Compound; Space group; Functional; ε_1 at 633 nm; Dielectric loss factor ε″ at 633 nm wavelength
cubic Nb3Zn; Pm-3m, #221; r2SCAN meta-GGA; 5.6; 26